DFT results

rSCAN run on SiTeO4 (space group No. 65) finished: hole eff. mass (directional harmonic avg.) = 0.496 m_e
rev-vdW-DF2 run on Ga2Ge4O11 (space group P-1) finished: hole eff. mass (directional harmonic avg.) = 3.768 m_e
PBE+D3(BJ) run on GaAl3O6 (space group No. 8), (010) plane strained biaxially by -3% (remark: doubtful) finished: hole eff. mass (directional harmonic avg.) = 3.897 m_e
mBJ run on AgScSSe (space group Cc) (remark: doubtful) finished: hole eff. mass (directional harmonic avg.) = 1.332 m_e